Calculated properties

An O atom (bonded to 1 In, 1 Ga and 1 Zn; 3.02 Å from the defect) at interstitial H (charge -1; as a hydroxyl; nearest metals Ga at 2.3 Å, Zn at 2.4 Å, Zn at 2.7 Å, Ga at 2.8 Å and In at 2.9 Å) in amorphous InGaZnO4 of low density (5.53 g/cm³) was studied in r2SCAN meta-GGA (remark: such values missed their lab check; a learned potential made the glass; metals trap two of the electrons, and in HSE06 such forms are almost never as stable as charge +1), where its ¹⁷O C_Q equals -5.65 MHz and its η_Q equals 0.60.